Computed values

[LDA] HfZrSn₂Se₈ [P-1] (remark: doubtful: it includes the strain energy of another functional's geometry): alloy formation enthalpy from the C2/m parent compounds ZrSnSe₄ and HfSnSe₄ = 0.141 meV per atom